Simulation summary

Q: What does DFT (LDA) give for Ga2Al4As3Sb3 (Cm) (+6.75% shear strain between [100] and [010])?
A: The E_strain is 16.52 meV per atom and the shear stress is 3.116 GPa.